{"formula": "ordered In0.5Al0.5Ag3", "sg": "No. 123", "xc": "PET-MAD-S 1.6 (machine-learned potential)", "elastic stiffness coefficient c44 [GPa]": 36.47, "isotropic Poisson ratio (VRH)": 0.391, "v_L (polycrystal) [km/s]": 3.353, "polycrystalline shear wave velocity [km/s]": 1.417, "θ_D from elastic constants [K]": 183.3}
{"formula": "HfLiNi", "sg": "No. 107", "xc": "DFT-PBEsol", "θ_D from elastic constants [K]": 275.4}
{"formula": "MoW2Rh5", "sg": "Amm2", "xc": "MACE-MPA-0 (machine-learned potential)", "E_f [eV per atom]": -0.22}
{"formula": "SrZrN2", "sg": "No. 129", "case": "at the lattice parameters of SrTiN2", "xc": "PET-OMat-S (machine-learned potential)", "lowest q = 0 optical phonon frequency ν_opt (minus sign if imaginary) [cm⁻¹]": 114.3}
{"formula": "RuNi3Al4", "sg": "No. 123", "xc": "DFT (LDA)", "density of electronic states g(E) within roughly 0.2 eV on either side of the Fermi level [states/eV per atom]": 0.476}
{"formula": "ZnBiInS4", "sg": "No. 74", "xc": "DFT-PBEsol", "θ_D from elastic constants [K]": 248.8}
{"formula": "CaCu4Cd", "sg": "No. 216", "case": "at the lattice parameters of CaCu4In", "xc": "MACE-MPA-0 (machine-learned potential)", "lowest q = 0 optical phonon frequency ν_opt (minus sign if imaginary) [cm⁻¹]": 83.45}
{"formula": "FeNO2F6", "sg": "No. 65", "case": "under an applied pressure of 6 GPa", "xc": "HSE06+D3(BJ)", "calculated energy gap [eV]": 3.93}
{"formula": "ordered CoGa0.5Al0.5", "sg": "No. 123", "xc": "DFT (LDA)", "density of electronic states g(E) within roughly 0.2 eV on either side of the Fermi level [states/eV per atom]": 0.567, "⟨v_F⟩ [10⁵ m/s]": 2.567}
{"formula": "Ta2W2Nb", "sg": "No. 12", "xc": "DFT-r2SCAN", "remark": "without LO-TO splitting", "maximum zone-center phonon frequency (no LO-TO splitting) [cm⁻¹]": 216}
{"formula": "Cs2TlInCl4", "sg": "No. 10", "xc": "DFT-r2SCAN", "lowest q = 0 optical phonon frequency ν_opt (minus sign if imaginary) [cm⁻¹]": -30.99}
{"formula": "Ta3ZrW2", "sg": "No. 123", "xc": "DFT-r2SCAN", "V/N [Å³/atom]": 18.0}
{"formula": "B2Al2NP3", "sg": "No. 5", "xc": "PET-OMAD-S (machine-learned potential)", "lowest q = 0 optical phonon frequency ν_opt (minus sign if imaginary) [cm⁻¹]": 208.3}
{"formula": "PdGa5", "sg": "No. 189", "xc": "DFT-HSE06", "remark": "doubtful", "density of electronic states g(E) within roughly 0.2 eV on either side of the Fermi level [states/eV per atom]": 0.299}
{"formula": "Ba2Ag2SeTeBr2", "sg": "No. 99", "xc": "DFT-PBEsol", "remark": "without LO-TO splitting", "maximum zone-center phonon frequency (no LO-TO splitting) [cm⁻¹]": 154}
{"formula": "Ca2AuP", "sg": "No. 160", "case": "at the lattice parameters of Ba2AuP", "xc": "TASK", "calculated E_g (direct) [eV]": 2.682}
{"formula": "Ga2Al2PAs3", "sg": "No. 42", "case": "+0.75% (001) biaxial strain", "xc": "GFN1-xTB (tight binding)", "elastic strain energy [meV/atom]": 0.695, "mean in-plane normal stress in the tension-positive convention [GPa]": 0.648}
{"formula": "trivanadium silicide (V3Si)", "sg": "No. 221", "xc": "HSEsol", "density of electronic states g(E) within roughly 0.2 eV on either side of the Fermi level [states/eV per atom]": 0.884, "⟨v_F⟩ [10⁵ m/s]": 2.450}
{"formula": "ZnTa2O6", "sg": "Imm2", "xc": "DD-RSH-CAM", "calculated energy gap [eV]": 5.51, "expt.": "ZnTa2O6 (Pbcn): band gap 4.36 eV"}
{"formula": "BaRu2Sb2", "sg": "No. 139", "xc": "PBEsol+SOC", "remark": "doubtful: it includes the strain energy of another functional's geometry", "E_f [eV per atom]": -0.40}
{"formula": "H3SI", "sg": "No. 160", "xc": "AFQMC", "crystal binding energy relative to isolated atoms [eV per atom]": 2.432}
{"formula": "MgHg2ZnTe4", "sg": "No. 115", "xc": "r²SCAN+rVV10+SOC", "E_f [eV per atom]": -0.46}
{"formula": "ZrIrCu", "sg": "Cmcm", "xc": "OFR2", "E_f [eV per atom]": -0.63}
{"formula": "BaCdO2", "sg": "P3121", "xc": "vdW-DF-cx", "remark": "doubtful: it includes the strain energy of another functional's geometry", "E_f [eV per atom]": -1.92}